- m-HfO2 (011) slab in vacuum (P21/c, 8 cation layers), under -3% biaxial strain, clean surfaces: one-shot HSE06 on r²SCAN+rVV10 orbitals and geometries (remark: not checked against measurements) surface energy γ (mean of both faces, relative to the equally strained crystal) 1.59 J/m2, energy relative to the unstrained bulk monoclinic (P21/c) phase 519.4 meV per cation, energy of the equally strained parent crystal relative to the unstrained bulk monoclinic (P21/c) phase 83.3 meV per cation
- a free-standing (111) film of 5 cation layers cut from monoclinic (P21/c) Hf0.5Zr0.5O2, Hf and Zr in alternate planes, with 4 × (O added as a peroxide) on each face per 49 Å² cell: PBEsol on r²SCAN+rVV10 geometries (remark: not checked against measurements) surface energy γ (mean of both faces, relative to the crystal and free O2 at 0 K) 1.81 J/m2, formation energy relative to monoclinic P21/c bulk and gas-phase O2 at 0 K 554.4 meV per cation, E_ads per O bound as peroxide (vs. bare film + O2, negative if favorable) 0.362 eV, absolute difference in E_vac between the top and bottom surfaces 0.13 eV
- a free-standing (101) film of 2 cation layers cut from tetragonal (P42/nmc) ZrO2, indexed on a 3.6 × 3.6 × 5.2 Å cell, bare: one-shot HSE06 on r²SCAN+rVV10 orbitals and geometries (remark: not checked against measurements) surface energy γ (mean of both faces) 1.11 J/m2, E − E(bulk monoclinic P21/c) 882.1 meV per cation, bulk energy difference ΔE, parent phase minus monoclinic (P21/c) phase 96.6 meV per cation
- free-standing (11-20) film of 5 cation layers cut from hexagonal (P-3m1) La2O3, pristine surface, indexed using lattice parameters 3.9, 3.9 and 6.1 Å: LDA on r²SCAN+rVV10 geometries (remark: not checked against measurements) surface energy γ (mean of both faces) 1.22 J/m2, energy relative to the bulk hexagonal (P-3m1) phase 629.2 meV per cation, absolute difference in E_vac between the top and bottom surfaces 0.00 eV